## needle-like strontium hafnium selenide
DD-RSH-CAM with spin-orbit coupling results
calculated band gap: 1.10 eV

## SnSiO4 (space group Pnma)
r2SCAN+rVV10 results
calculated band gap: 3.32 eV

## LiYbAlF6 (space group P-31c)
DFT-HSE06 results
calculated band gap: 2.95 eV

## BaZr₃O₄N₂ (space group C2/m)
DFT-HSE06 results
calculated band gap: 3.67 eV

## CuGa2Si2 (space group P-4m2)
DFT-r2SCAN results
calculated band gap: 0.00 eV

## AuSn₂SiAs₃ (space group P1̄)
r2SCAN+rVV10 results
calculated band gap: 0.00 eV

## AlMoO₃ (space group R3̄)
DFT-HSE06 results
calculated band gap: 2.89 eV

## AuAl (space group I4₁/amd)
DFT-r2SCAN results
calculated band gap: 0.00 eV
lab value: AuAl (phase not stated): band gap = 0 eV (metallic, no gap)